First-principles data

1. Ti5ZnGa2 (I4/mmm), (100)-oriented surface, 6.0-Å-thick slab: r²SCAN density of states within about 0.2 eV of the Fermi level 1.359 states/eV per atom
2. MnPt5 (Cmmm): LDA density of states within about 0.2 eV of the Fermi level 1.096 states/eV per atom, spin polarisation near the Fermi level 23.00 %, largest spin moment on one atom 3.529 μB
3. MnFe4Co6Ge (Imm2): r²SCAN energy of formation -0.24 eV per atom
4. Y2RuAgC (P4/mmm), N substituting for C, 1 in 6: r²SCAN lattice constant a 4.973 Å, lattice constant c 3.870 Å, mean distance from the doped site to its 2 nearest neighbours 1.969 Å, change in volume per atom -0.704 %
5. Zr3VN4 (R-3m), substitutional titanium on the vanadium site, 1 of 4 replaced: PBEsol density of states within about 0.4 eV of the Fermi level 0.436 states/eV per atom, spin polarisation near the Fermi level 5.33 %
6. SrCaNCl (R3m), (11-20)-oriented surface, 11.2-Å-thick slab: HISS ionization potential 3.36 eV
7. Rb2Na2ThO4 (C2/m), substitutional calcium on the sodium site, 1 of 6 replaced: PET-OMat-S (machine-learned potential) substitution energy -1.54 eV
8. Ta3V3Rh2 (R32), (10-10)-oriented surface, 10.0-Å-thick slab: r2SCAN+SOC work function 4.11 eV
9. MgGeSn2O6 (R3), substitutional gallium on the tin site (site 2 of 2), 1 of 8 replaced: TASK net spin moment of the cell 1 μB, largest spin moment on one atom 0.386 μB
10. La6Ge2Te3S (P-1), neutral native lanthanum interstitial, supercell of 36 atoms: r²SCAN density of states within about 0.4 eV of the Fermi level 0.439 states/eV per atom
11. CN (Pnnm), Be substituting for N, 1 in 16: mTASK net spin moment of the cell 0.999 μB, largest spin moment on one atom 0.268 μB
12. FePd9Ag2 (P4/mmm), substitutional indium on the silver site, 1 of 4 replaced: r²SCAN lattice constant a 3.935 Å, lattice constant c 11.77 Å, mean distance from the doped site to its 12 nearest neighbours 2.810 Å, change in volume per atom 0.603 %
13. MgBe2Zn2S5 (R3m): PBEsol energy of formation -0.99 eV per atom
14. LaZnNiGe2 (I-4m2), substitutional indium on the zinc site, 1 of 5 replaced: optB88-vdW density of states within about 0.4 eV of the Fermi level 0.283 states/eV per atom
15. Sr2Zn2GeSn (P-6m2), (11-20)-oriented surface, 8.9-Å-thick slab: r²SCAN electron affinity 3.13 eV
16. CsPdBr3 (C2/m), (010) surface, 5.4 Å film: PBEsol electron affinity 4.54 eV
17. Hf2VSe6 (R-3): r2SCAN+D3(BJ) (remark: doubtful) density of states within about 0.4 eV of the Fermi level 0.451 states/eV per atom
18. Sc2TiO5 (Cmcm), (001)-oriented surface, 10.0-Å-thick slab: vdW-DF3-opt1 calculated smallest direct gap 3.685 eV
19. Ti6RuCo3Cu2 (P4mm), Fe substituting for Ru, 1 in 4: r²SCAN (remark: doubtful) lattice constant a 3.021 Å, lattice constant c 18.19 Å, mean distance from the doped site to its 8 nearest neighbours 2.601 Å, change in volume per atom -0.405 %
20. Ti6N2O (P-31m), neutral N vacancy, 27-atom cell: r²SCAN density of states within about 0.4 eV of the Fermi level 0.640 states/eV per atom
21. Pb5SSe4 (I4/m), (110)-oriented surface, 13.6-Å-thick slab: WC calculated band gap 1.04 eV
22. B2 IrAl (Pm-3m): SCAN density of states within about 0.4 eV of the Fermi level 0.310 states/eV per atom
23. NdRu2CP (Cmcm): r²SCAN (remark: doubtful: it includes the strain energy of another functional's geometry) energy of formation -0.76 eV per atom
24. dicalcium stannate (Pbam), substitutional manganese on the calcium site, 1 of 8 replaced: r2SCAN+rVV10 substitution energy 3.13 eV
25. germanium(IV) oxide (Pnma), (100)-oriented surface, 7.2-Å-thick slab: HSE12 electron affinity 3.38 eV
26. Cd4Zn4S7Te (Pm), substitutional aluminum on the zinc site (site 1 of 4), 1 of 8 replaced: LDA (remark: doubtful: it includes the strain energy of another functional's geometry) substitution energy 0.36 eV
27. MgCd2HgTe4 (I-42m), substitutional gallium on the mercury site, 1 of 4 replaced: r²SCAN calculated gap between filled and empty levels 0.000 eV
28. MgB2F8 (C2/m), neutral boron-site vacancy, 33-atom supercell, referenced to the pure elements: rVV10 defect formation energy 13.14 eV
29. PuRu (Pm-3m), (110)-oriented surface, 4.7-Å-thick slab: PBEsol+SOC (remark: doubtful) density of states within about 0.2 eV of the Fermi level 2.937 states/eV per atom, largest spin moment on one atom 4.421 μB, largest orbital moment on one atom, in size 2.203 μB
30. ScHfIrPd (F-43m), (110)-oriented surface, 4.6-Å-thick slab: HSE06 density of states within about 0.2 eV of the Fermi level 0.550 states/eV per atom
31. CaSn2Se3 (C2/m), (010)-oriented surface, 19.0-Å-thick slab: LDA (remark: doubtful: it includes the strain energy of another functional's geometry) surface energy 0.60 J/m²
32. Sc5Co4Cu (P4/mmm), (110) surface, 8.7 Å film: HSE06 calculated band gap 0.00 eV